[LAK] AuMoNiTi (space group #99): atomic volume = 15.6 Å^3/atom
[AM05+SOC] Y2Rh (space group Fm-3m): electronic density of states near the Fermi level (within about 0.2 eV) = 0.969 states/eV per atom, ⟨v_F⟩ = 4.181 10⁵ m/s
[DFT-PBEsol] Rb2PdOSe (space group Imm2), +1.8% shear strain between [010] and [001] (remark: without LO-TO splitting): ω_max(Γ) = 415 cm-1
[DFT-HSE06] InAl3N2P2 (space group P3m1): C13 = 69.11 GPa, C33 = 246.1 GPa, C44 = 48.49 GPa, Hill-averaged Poisson ratio = 0.292, empirically predicted hardness H_V = 8.525 GPa, speed of sound (longitudinal, polycrystalline) = 7.302 km/s